Compound & Space group & Theory & Shear modulus (Hill average) [GPa] & Young's modulus (Hill average) [GPa] & Poisson's ratio (Hill average) & Longitudinal speed of sound in a polycrystal [km/s] & Transverse speed of sound in a polycrystal [km/s] & Elastic Debye temperature [K] \\
\hline
MgCdS2 & Amm2 & PET-MAD-S 1.6 (machine-learned potential) & 13.66 & 35.83 & 0.311 & 3.872 & 2.027 & 230.6 \\